{"compound": "orthorhombic scandium arsenate (ScAsO4)", "space_group": "Cmmm", "method": "r2SCAN", "average electron effective mass [m₀]": 0.36}
{"compound": "trigonal CaO6SnTe", "space_group": "P312", "method": "optPBE-vdW", "average electron effective mass [m₀]": 0.42}
{"compound": "Rb2NaLi3H6", "space_group": "C2", "method": "r²SCAN+D3(BJ)", "average electron effective mass [m₀]": 0.53}
{"compound": "trigonal Ag2Mg2P4Sr3", "space_group": "P-3m1", "method": "r2SCAN", "average electron effective mass [m₀]": 0.45}
{"compound": "Ag2Ga2Te3S", "space_group": "C2", "method": "PBEsol", "average electron effective mass [m₀]": 0.06}
{"compound": "trigonal Br2ClTl3", "space_group": "P-3m1", "method": "r2SCAN", "remark": "doubtful", "average electron effective mass [m₀]": 0.33}
{"compound": "CsLiZnO2", "space_group": "P3m1", "method": "TM", "remark": "doubtful: the cell isn't fully relaxed", "average electron effective mass [m₀]": 0.31}
{"compound": "tetragonal CdMg2O4Zn", "space_group": "P-42m", "method": "r²SCAN+D3(BJ)-ATM", "average electron effective mass [m₀]": 0.27}
{"compound": "trigonal CdPb2Se3", "space_group": "P-3m1", "method": "rMS-RPBEl", "average electron effective mass [m₀]": 0.23}
{"compound": "monoclinic H2Rb2SSe", "space_group": "Pm", "method": "rMGGAC", "average electron effective mass [m₀]": 0.45}
{"compound": "tetragonal Mg2S4SeZn3", "space_group": "I-4m2", "method": "r2SCAN", "average electron effective mass [m₀]": 0.22}
{"compound": "monoclinic MgPb3Sn2Te6", "space_group": "C2/m", "method": "LDA", "average electron effective mass [m₀]": 0.18}
{"compound": "CsRbH2Br4", "space_group": "I422", "method": "r2SCAN", "average electron effective mass [m₀]": 0.37}
{"compound": "rhombohedral Cl6CsInKSc", "space_group": "R3", "method": "r2SCAN", "remark": "doubtful", "average electron effective mass [m₀]": 1.99}
{"compound": "orthorhombic Be3Mg2S4Se", "space_group": "Imm2", "method": "r2SCAN", "average electron effective mass [m₀]": 0.43}
{"compound": "monoclinic AgAuRb2Se2", "space_group": "C2/m", "method": "BEEF-vdW", "average electron effective mass [m₀]": 0.51}
{"compound": "rhombohedral B2FeO6Y", "space_group": "R-3", "method": "PBEsol", "remark": "not the ground state", "average electron effective mass [m₀]": 2.90}
{"compound": "cubic CdIn4MgO8", "space_group": "F-43m", "method": "r2SCAN", "average electron effective mass [m₀]": 0.23}
{"compound": "tetragonal B3N2P", "space_group": "I-4m2", "method": "LDA", "average electron effective mass [m₀]": 0.42}
{"compound": "trigonal BrCaO6Rh", "space_group": "P312", "method": "LAK", "average electron effective mass [m₀]": 1.48}
{"compound": "Cs2Al2P2S", "space_group": "C2/m", "method": "PBEsol", "average electron effective mass [m₀]": 0.39}
{"compound": "orthorhombic Al5AsPSb3", "space_group": "Imm2", "method": "r2SCAN", "average electron effective mass [m₀]": 0.41}
{"compound": "tetragonal Ga2GeMgN4", "space_group": "I-42m", "method": "r2SCAN", "average electron effective mass [m₀]": 0.21}
{"compound": "Mg5STe4", "space_group": "Imm2", "method": "SCAN+rVV10", "average electron effective mass [m₀]": 0.24}
{"compound": "orthorhombic Mg3O2Se", "space_group": "Cmc21", "method": "r²SCAN-L", "average electron effective mass [m₀]": 0.27}
{"compound": "orthorhombic HgSSn", "space_group": "Pmn21", "method": "r2SCAN", "average electron effective mass [m₀]": 0.35}
{"compound": "triclinic Al2O11Ti4", "space_group": "P-1", "method": "PBEsol", "remark": "doubtful", "average electron effective mass [m₀]": 2.72}
{"compound": "CaZn2SSe2", "space_group": "I-4m2", "method": "mBEEF", "average electron effective mass [m₀]": 0.23}
{"compound": "SnZr2Se3S3", "space_group": "P1", "method": "TASK", "average electron effective mass [m₀]": 0.48}
{"compound": "trigonal BaClLuO6", "space_group": "P312", "method": "PBEsol", "average electron effective mass [m₀]": 0.60}
{"compound": "orthorhombic Al2AsIn2PSb2", "space_group": "Pmm2", "method": "PBEsol", "remark": "doubtful: the gap is so narrow that the bands may be inverted", "average electron effective mass [m₀]": 0.05}
{"compound": "K2SeSO5", "space_group": "P1", "method": "r2SCAN", "remark": "doubtful", "average electron effective mass [m₀]": 3.44}